DFT results

formula, symmetry, case, functional, remark, result
amorphous InGaZnO4 (cooled at 3 K/ps), -, "O atom (bonded to 2 In, 1 Ga and 1 Zn; 3.40 Å from the defect) at interstitial H (charge +1; as a hydroxyl; nearest metals In at 2.6 Å, In at 2.6 Å, In at 2.6 Å, Zn at 2.7 Å and Zn at 3.0 Å)", LAK on r2SCAN geometries, such values missed their lab check; a learned potential made the glass, ¹⁷O quadrupolar coupling constant C_Q -2.42 MHz
non-crystalline In–Ga–Zn oxide with [In]:[Ga]:[Zn] = 2:1:3, -, "Zn atom (bonded to 4 O; to 3 O without the defect; 3.81 Å from the defect) at interstitial H (charge -1; as a hydroxyl; nearest metals Ga at 2.3 Å, Zn at 2.6 Å, Ga at 2.6 Å, In at 2.8 Å and In at 2.8 Å)", DFT-r2SCAN, "not checked against measurements; a learned potential made the glass; metals trap two of the electrons, and in HSE06 such forms are almost never as stable as charge +1; includes a lasting rearrangement of the glass; without the cell's charged background, about 0.2 eV higher per unit of positive charge; with the core hole its sign may differ", initial-state chemical shift of the Zn 1s binding energy from its mean in the defect-free film 0.26 eV; initial-state zinc 1s core-electron binding energy minus that of the same atom without the defect -0.26 eV
"an SnS-type monolayer of SiGeSeTe (Si and Te above, Ge and Se below)", -, "in a form with no polar shift, on its own relaxed lattice", DFT-r2SCAN, "not checked against measurements; the gap closes away from the polar form, so it's sensitive to the k-mesh", energy relative to the polar phase 132.17 meV per 4-atom cell
CuAu-I ordered InGaAs2, "P-4m2, #115", "copper-on-gallium substitution, total spin moment of 1 μB in the -1 charge state and 0 μB in the -2 charge state", HISS, such values missed their lab check, "structural relaxation energy of the q = -1 state from the atomic positions of the q = -2 state 0.10 eV; electron–phonon coupling strength (Huang–Rhys factor) in charge state -1, from the geometry of charge state -2 7.6; effective phonon energy ħΩ in charge state -1, along the -1/-2 configuration coordinate 12 meV; structural relaxation energy of the q = -2 state from the atomic positions of the q = -1 state 0.11 eV; electron–phonon coupling strength (Huang–Rhys factor) in charge state -2, from the geometry of charge state -1 7.7; effective phonon energy ħΩ in charge state -2, along the -1/-2 configuration coordinate 12 meV"
"an uncharged 180° domain wall in an NbOI2-type monolayer of NbOFCl (F above, Cl below)", -, "started between two pairs of chains, two walls per 4 cells", DFT-PBEsol, "not checked against measurements; the wall may be at a saddle, and functionals differ widely", σ_DW (negative if stripe domains are more stable) -0.27 meV/Å; wall width from the steepest gradient between rows 3.4 Å; polar displacement ratio u_max/u_0 (peak between walls over uniform layer) 1.03
reaction Ta(CH3NCH2)(N(CH3)2)4* → Ta(N(CH3)2)4* + CH3NCH2* on N-terminated ε-TaN(10-11), -, -, optB88-vdW//rev-vdW-DF2, the same calculation in rev-vdW-DF2 missed its lab check, activation energy from the adsorbed reactant 0.24 eV
AlN, -, "technetium-on-aluminum substitution, spin state with total moment 4 μB for defect charge 0 and 5 μB for defect charge -1, metastable form of the defect at charge 0", DFT-HSE06, such values missed their lab check, "structural relaxation energy of the q = 0 state from the atomic positions of the q = -1 state 0.88 eV; electron–phonon coupling strength (Huang–Rhys factor) in charge state 0, from the geometry of charge state -1 20; effective phonon energy ħΩ in charge state 0, along the 0/-1 configuration coordinate 38 meV; structural relaxation energy of the q = -1 state from the atomic positions of the q = 0 state 0.91 eV; electron–phonon coupling strength (Huang–Rhys factor) in charge state -1, from the geometry of charge state 0 21; effective phonon energy ħΩ in charge state -1, along the 0/-1 configuration coordinate 37 meV"
charge-compensated Sc-doped tetragonal ZrO2 (P42/nmc) with Sc on 12.5% of cation sites and vacancies on 3.12% of O sites, -, "epitaxially strained to the (111) plane of the polar phase at -2% biaxial strain, in its own lowest-energy orientation, single Zr28Sc4O62 SQS", DFT-r2SCAN, not checked against measurements, mean optical dielectric constant 4.95
β-Ga2O3, -, "technetium-on-gallium substitution, charge +2, spin 1, on the Ga site with 6 O at a mean 2.00 Å, about C1 symmetry, nucleus: Ga with 4 O at 1.81 to 1.93 Å, 3.4 Å from the atom with the most spin", DFT-HSE06, the isotropic part lacks core polarization, smallest-magnitude principal value of the ⁶⁹Ga hyperfine tensor 22.8 MHz; ⁶⁹Ga A-tensor eigenvalue of intermediate magnitude 23.0 MHz; largest-magnitude principal value of the ⁶⁹Ga hyperfine tensor 29.4 MHz
gas-phase abstraction Hf(N(CH3)2)3Cp + H → Hf(CH3NCH2)(N(CH3)2)2Cp + H2, -, -, PW6B95-D3(BJ)//ωB97X-D3(BJ), the same calculation in ωB97M-V missed its lab check on transition metals' reaction enthalpies, enthalpy change of the reaction at 298 K -72.3 kJ/mol
AlAs, -, "missing aluminum atom, total spin moment of 3 μB in the 0 charge state and 2 μB in the -1 charge state", DD-r2SCAN, the spin is unsure; such values missed their lab check, luminescence band width at 0 K for capture of an electron by the defect with charge 0 0.18 eV; emission bandwidth at 0 K for hole capture by a center of charge -1 0.15 eV
N on O's site with added H near the interface of amorphous Al2O3 on ZnO(11-20), -, "z = 2.3 Å into ZnO, with z = 0 at interface 1", DFT-r2SCAN, one site in one model; not checked against measurements, "binding energy (positive if bound) relative to interstitial H 5.5 Å into the ZnO, Fermi level at mid-gap of ZnO 1.59 eV; binding energy (positive if bound) relative to interstitial H 5.5 Å into the ZnO, Fermi level at the CBM of ZnO 1.74 eV"
"N dangling bond backed by two Si in which O replaces the N, close to the interface of Si3N4 and the polar faces of Al0.25Ga0.75N", -, "1.8 Å into amorphous Si3N4 from interface 2 (N face, (000-1), of Al0.25Ga0.75N)", HISS, one site in one model; the defect moves or rebonds away from this site; the same calculation in HSE06 missed its lab check, (0/-2) charge transition level above the VBM of Al0.25Ga0.75N 4.21 eV
a free-standing (-111) film of 5 cation layers cut from monoclinic (P21/c) Hf0.5Zr0.5O2, -, "Hf and Zr in alternate planes, with 4 × (O replaced by NH) on each face per 44 Å² cell", r2SCAN+rVV10, not checked against measurements, "effective coordination number in cation layer 1 from the surface, averaged over both faces 5.9; effective coordination number in cation layer 2 from the surface, averaged over both faces 6.8; effective coordination number in cation layer 3 from the surface, averaged over both faces 6.7"
W, "Im-3m, #229", "ordered alloy with molybdenum at a site fraction x = 1/16 on the tungsten sublattice, W15Mo (Pm-3m), neutral cell, [100] uniaxial tension with lateral and shear stresses relaxed", DFT-r2SCAN, -, interatomic distance for the most elongated W–W neighbor pair under 12.5% tensile strain 3.570 Å; interatomic distance for the most elongated W–W neighbor pair under 15% tensile strain 3.663 Å; interatomic distance for the most elongated W–W neighbor pair under 17.5% tensile strain 3.746 Å; interatomic distance for the most elongated W–W neighbor pair under 20% tensile strain 3.830 Å
SiH2I_ad on the NiSi(111) facet terminated by both Ni and Si and already bearing PF3 at a surface density of 2.6 nm⁻², -, surface cell area 1.16 nm², r2SCAN+rVV10//rev-vdW-DF2, the same calculation in rev-vdW-DF2 missed its lab check on clean surfaces, "reaction energy to form it from the gases SiH4, HI and H2 -1.87 eV; coverage-induced change in adsorption energy from the clean surface (positive if weaker) 0.08 eV"